Simulation summary

According to PBEsol on HSE06 geometries, Ga on Si's site next to S on O's site in alpha-quartz SiO2 (space group P3221) (charge 0, spin 1/2, about C1 symmetry) has a summed spin population Σρ(Ga) of -0.01 electrons, a summed spin population Σρ(O) of 0.26 electrons, a summed spin population Σρ(S) of 0.74 electrons and a summed spin population Σρ(Si) of 0.01 electrons.
At the DFT-r2SCAN level, O interstitial near SiO2 on polar-face 4H-SiC (3.9 Å into the amorphous SiO2 from interface 2, the C face, (000-1), of 4H-SiC against SiO2, bonded to 2 Si at charge 0, bonded to 2 Si at charge -2, Fermi level at the VBM of 4H-SiC, against O2 molecules) (remark: one site in one model; includes a wider rearrangement of the stack; its rebonding leaves an atom further out short of a bond; the defect moves or rebonds away from this site; not converged with the cell's size; its depth differs with its charge; not checked against measurements) shows a defect formation energy in charge state -2 of 1.39 eV.
According to PBEsol with a finer k-mesh on r²SCAN+rVV10 geometries, a w-Al0.67Sc0.33N(0001) capacitor (Pt(111) electrodes, shorted, V = 0) (8 cation planes thick, ordered alloy with zigzag chains of the rarer cation, fcc Pt strained to fit the film, abrupt single-domain model, with Nb in place of the metal of the electrode's first plane at its top interface, polarized away from the top interface) (remark: the same calculation in HSE06 missed its lab check; an electrode reconstructed) has a φ_Bn at the interface where P points from the electrode into the film of 0.62 eV, an E_C − E_F at the interface that the polarisation points towards of 1.95 eV, a hole barrier Φ_h at the interface with negative bound polarization charge of 2.30 eV and a p-type SBH (polarization into the interface) of 0.97 eV.
At the r²SCAN+rVV10 level, a 3-atom Mn cluster on TiN(111), with a full layer of F in the places of the next N (remark: an idealized termination; this method missed its lab check; reactions weren't searched for, so a lower one may exist) shows an energy of the surface-bond-breaking configuration relative to the lowest-energy intact configuration of -0.98 eV.
According to r²SCAN+rVV10 on rescaled r²SCAN geometries, the bound F–vacancy pair, with the vacancy on the Si site, in MoSi2 (molybdenum silicide) (space group I4/mmm, tetragonal) (F next to 1 Mo and 4 Si) (remark: not checked against measurements) has an E_b of interstitial F to the vacancy (no ZPE, E_b > 0 for attraction) of 4.28 eV and a trapping energy of interstitial fluorine at the vacancy (positive if trapping is favourable, including r2SCAN zero-point energy) of 4.31 eV.
According to rev-vdW-DF2//r²SCAN+rVV10, the etch step I(g) → I (on its neighbour Si and a further Si), with the surface's Si-Si parted (the first reaction of I• near the Si-Si back bond of (*Si)2(*SiH)SiI) on Si(100)-(2×1), with one H on each dimer atom (1.18 nm² cell) (remark: r2SCAN+rVV10 missed its lab check on barriers; a barrierless path may exist; a lower path may exist; another bond may react more easily; semilocal DFT tends to lower or remove radicals' barriers; the saddle may be that of another motion) has an energy barrier for the back reaction of 0.17 eV.
According to LAK on r²SCAN geometries, a Zn atom (bonded to 3 O; to 4 O without the defect; 3.94 Å from the defect) at an O vacancy (charge +2; the missing O was bonded to 3 Zn; nearest metals Zn at 2.1 Å, Zn at 2.7 Å, Zn at 2.7 Å, Ga at 3.2 Å and Zn at 3.3 Å) in a-Ga-Zn-O (cation ratio Ga:Zn = 1:2) (remark: such values missed their lab check; a learned potential made the glass; includes a lasting rearrangement of the glass) has a QCC C_Q for Zn-67 of 48.5 MHz.
According to rev-vdW-DF2//r²SCAN+rVV10, the etch step (*Ge)SiI3 + I(g) → *Ge• + SiI4(g) (I• breaking the last Si-Ge back bond, from the Si side) on Ge(111) covered by 1 ML H (one per top Ge atom) (1.25 nm² cell) (remark: not checked against measurements; its electronic state is in doubt) has a desorption energy (E_des) of the gas-phase product of 0.41 eV.
At the ωB97M-V/SMD//B3LYP-D4 level, the aqueous cleavage of the Si-N bond of Si(NHSiH3)F2-NHSiH3 (a cluster model of silicon nitride) by the HO2⁻ anion with its O-O bond intact (3 further explicit waters, etchant at 1 mol/L, associative path) (remark: this method missed its lab check; in ωB97M-V/SMD it lies below a neighboring minimum, so is no barrier from that side) shows a ΔG of TS2 vs. separated reactants (H transfer, 25 °C) of 2.1 kJ mol⁻¹.
At the harmonic transition-state theory on RPBE//rev-vdW-DF2 level, the reaction Ni(PF3)* → Ni* + PF3* on Ni/Si-terminated NiSi(010) (axes b < a < c) (remark: the surface itself rearranges; no saddle, as the path falls straight to the products) shows a log10 of the forward rate constant in s⁻¹ at 200 °C of 7.7, a log10 of the forward rate constant in s⁻¹ at 300 °C of 8.7, a log10 of the forward rate constant in s⁻¹ at 400 °C of 9.4 and a log10(k_rev/s⁻¹) at 300 °C, per site at unit coverages of 13.1.
At the r²SCAN+rVV10 with HSE06 band edges level, a phosphorus-for-tellurium substitution in ordered Mg0.75Cd0.25Te (space group P-43m, cubic) (an ordered alloy, in the growth that favours it most, with chemical potentials relative to the elements of -0.19 eV for P and -0.83 eV for Te) (remark: not converged with the cell's size; not checked against measurements) shows a formation energy at the VBM for charge state +2 of 1.63 eV.
According to BEEF-vdW on rev-vdW-DF2 geometries, an ordered monolayer of the thiol C2H6S (R-SH → RS* + ½ H2, R = ethyl) on bare NiAl(110) (remark: not checked against measurements; a small difference, which magnifies errors) has an incremental reaction energy per added molecule (3.46 → 4.33 nm⁻², negative if exothermic) of -0.8 eV.
According to DFT-HSE06, helium in an interstitial position in cubic GaAs (in the lowest form on its migration path) (remark: the same calculation in r2SCAN missed its lab check) has a relaxation volume in charge state 0 of 4.2 Å^3.
According to RPBE on r²SCAN geometries, zinc in an interstitial position in WC (tungsten carbide) (space group P-6m2, hexagonal) (remark: not checked against measurements) has a solution energy of Zn relative to bulk Zn of 7.49 eV.
At the r²SCAN+rVV10//rev-vdW-DF2 level, the reaction CCO* → C2* + O* on Al/Cu-terminated η2-CuAl(001) (axes b < c < a) (remark: not checked against measurements) shows an energy of reaction with all species adsorbed separately of -0.41 eV.
According to transition-state theory on RPBE//r²SCAN+rVV10, the etch step *OH + *OH → *O + H2O(g) (H2O forming from OH and a neighbouring OH; once the site has reacted with 2 HCl) on bare amorphous Al2O3 (at a site with one O that starts bonded to H at 0.97, Al at 1.85, Al at 1.88 and Al at 2.40 Å, whose 0.97 Å bond breaks, 1.11 nm² cell) (remark: not checked against measurements; one patch of a glass that a learned potential made; the initial surface may have a lower form; the products lie above the transition state) has a log10(k/s⁻¹) for barrier crossing at 25 °C of -8.1, a log10(k/s⁻¹) for barrier crossing at 250 °C of 1.1 and a log10(k/s⁻¹) for barrier crossing at 600 °C of 6.0.
At the DFT-HSE06 level, Li on Al's site next to a vacancy of N in wurtzite AlN (space group P63mc) (charge -2, spin 1/2, about Cs symmetry, nucleus: N with 3 Al at 1.83 Å and 1 Li at 2.02 Å, 4.87 Å from the atom with the most spin) shows a smallest-magnitude principal value of the ¹⁴N hyperfine tensor of 3.13 MHz, a ¹⁴N principal hyperfine coupling constant (middle by magnitude) of 3.18 MHz, a largest-magnitude principal value of the ¹⁴N hyperfine tensor of 4.06 MHz and a core spin-polarisation contribution to the ¹⁴N Fermi contact term of -0.16 MHz.
At the DFT-HSE06 level, substitutional zinc (Zn_Hf) near the interface in an amorphous HfO2-on-InGa3Zn2O8 stack, both layers amorphous (2.5 Å into the amorphous HfO2 from interface 2, at a site bonded to 6 O) (remark: one site in one model) shows a total spin magnetisation in charge state +3 of 1 μ_B, a d(Zn–O), shortest bond of the Zn atom, q = +3 of 1.936 Å, an IAO charge on the zinc atom (q = +3) of 1.52 e and a max. Hirshfeld spin per atom (O, q = +3) of 0.41 μ_B.
According to r²SCAN+rVV10, an unsupported 6-cation-layer (001) slab cleaved from ferroelectric o-HfO2 (Pca21) (polar axis c, with 2 H2O taken up on each face per 26 Å² cell, faces named by its polarization as cut) (remark: not checked against measurements; the film left that phase as it relaxed, and what it became depends on the search) has an average M–O_3c bond length on the negative polar face of 2.07 Å and an average Bader charge of O bonded to 3 cations at the negative polar face of -1.29 e.
At the rev-vdW-DF2 level, one Sc atom on free-standing monolayer 1H-TaS2 with O in place of one S of the upper face (remark: not checked against measurements) shows a top-to-bottom penetration barrier (E_b) from the as-landed adsorbed state of 4.02 eV and an activation energy for passing through the sheet from below, starting from the landing site of 3.54 eV.
At the DFT-PBEsol level, Li migration by the interstitial mechanism in zinc-blende ZnS (space group F-43m) (path: the lowest for long-range travel, charge +1) (remark: not checked against measurements) shows a lowest principal value of the elastic dipole difference, saddle point minus orientation-averaged ground state (positive = expansive) of -1.0 eV, a middle eigenvalue of ΔP = P_saddle − ⟨P_ground state⟩, with ⟨ ⟩ the average over orientations (positive for lattice expansion) of 1.7 eV and a largest principal value of the saddle-point elastic dipole tensor relative to the orientationally averaged ground-state dipole tensor (positive for lattice expansion) of 1.7 eV.
At the r²SCAN on r²SCAN+rVV10 geometries level, an unsupported 6-cation-layer (111) slab cleaved from ferroelectric o-Hf0.5Zr0.5O2 (Pca21) (polar axis c, Hf and Zr in alternate planes, with 1 × (OH⁻ added on the positive face and H⁺ added on the negative face), doped with 1 La for Hf and 1 interstitial H per 45 Å² cell, dopants in the outermost cation layer at the polarization's positive face) (remark: not checked against measurements; sensitive to the arrangement of H) shows a Δ[E_vac(+P face) − E_vac(−P face)] on doping of -0.71 eV.
At the rev-vdW-DF2 level, c-CCHCH2CH2CHCHCH2CH/Pt(111) (remark: this method missed its lab check) shows a reaction energy of formation from gaseous CH4 and gaseous H2 of 6.62 eV.
According to DLPNO-CCSD(T)/CBS//B3LYP-D4 plus ωB97M-V/SMD solvation, the aqueous reaction with reactants SiHF3 and NH2OH and products SiF3(ONH2) and H2 (undissociated molecules at 1 mol/L in pure water, no explicit solvent) (remark: checked against only a few measurements) has a free-energy change ΔG from reactants to products at 25 °C of -68.5 kJ mol⁻¹.
At the PBEsol on HSE06 geometries level, a ruthenium-for-titanium substitution in rutile (TiO2) (charge +3, spin 1/2, about Cs symmetry, nucleus: Ti with 6 O at 1.88 to 2.14 Å, 3.68 Å from the atom with the most spin, mean of 4 alike) (remark: hardly checked against measurements for such a metal) shows an isotropic hyperfine parameter a for ⁴⁷Ti of -2.34 MHz and a ⁴⁷Ti anisotropic hyperfine coupling b (A∥ = a + 2b) of -0.31 MHz.
According to rev-vdW-DF2, an ordered monolayer of the carboxylic acid C13H10O2 (R-COOH → RCOO* + ½ H2, R = biphenyl-4-yl) on bare (110)-oriented tantalum surface (5.21 molecules per nm², 2 per cell) (remark: this kind of calculation missed its lab check; such changes were mostly too negative; a carboxylate has bent over, and binds through its carbon too) has a work function shift ΔΦ on coating of -1.54 eV.
According to LAK on r²SCAN geometries, an O atom (bonded to 2 In, 1 Ga and 1 Zn; 3.46 Å from the defect) at an O vacancy (charge +2; the missing O was bonded to 2 In and 1 Ga; nearest metals Ga at 1.8 Å, In at 2.4 Å, In at 2.6 Å, Zn at 3.2 Å and In at 3.5 Å) in amorphous indium gallium zinc oxide with an atomic ratio of In:Ga:Zn = 5:1:6 (remark: such values missed their lab check; a learned potential made the glass) has a ¹⁷O quadrupole coupling constant (C_Q) of -1.85 MHz.
According to HSE06 on r²SCAN geometries, an O atom (bonded to 3 Ga; 2.56 Å from the defect) (the lower in coupling of 2 such) at an O vacancy holding one H (charge +1; as H on metal; the missing O was bonded to 3 Ga; nearest metals Ga at 1.7 Å, Ga at 2.1 Å, Ga at 2.3 Å, Ga at 3.3 Å and Ga at 3.3 Å) in amorphous Ga2O3 (remark: such values missed their lab check; a learned potential made the glass) has a ¹⁷O quadrupole coupling constant (C_Q) of 5.43 MHz.
According to harmonic transition-state theory on r²SCAN+rVV10//rev-vdW-DF2, SiH2I2* dissociation to SiH2I* and I* on CH3CH(CH3)O-precovered (4.4 nm⁻²), Si-terminated C54-TiSi2(111) (1.36 nm² cell) (remark: the same calculation in rev-vdW-DF2 missed its lab check on clean surfaces' barriers; the surface itself rearranges; the layer rearranges into a higher form than its reference, and a lower one may exist; the layer has a lower arrangement that the search missed; counts from the reactant's rearranged layer; the top may be too high, as its layer is in a higher form than the reactant's; the search may have missed a lower arrangement of the layer; getting through the layer probably has a higher barrier; no saddle, and the path may rise further) has a log10(k_rev/s⁻¹) at 300 °C, per site at unit coverages of 1.4.
At the r²SCAN+rVV10//rev-vdW-DF2 level, the reaction HI* → H* + I* on Al-terminated D023-ZrAl3(110) (remark: not checked against measurements) shows an energy of reaction with all species adsorbed separately of -2.04 eV.
At the DFT-r2SCAN level, a Zn atom (bonded to 3 O and 1 H; to 4 O without the defect; 1.72 Å from the defect) at interstitial H (charge -1; as H on metal; nearest metals Zn at 1.6 Å, Zn at 1.7 Å, Zn at 3.1 Å, Zn at 3.5 Å and Ga at 3.5 Å) in amorphous Ga-Zn oxide (Ga:Zn = 1:5) (remark: such values missed their lab check; a learned potential made the glass; usually not the lowest form at this charge; includes a lasting rearrangement of the glass) shows a QCC C_Q for Zn-67 of 25.3 MHz and an asymmetry η_Q of the quadrupole coupling tensor of 0.51.
According to optB86b-vdW on r²SCAN geometries, a cobalt-for-silicon substitution in ZrSi2 (zirconium silicide) (space group Cmcm, orthorhombic) (the lowest of the inequivalent sites) has a Co magnetic moment of 0.13 μ_B.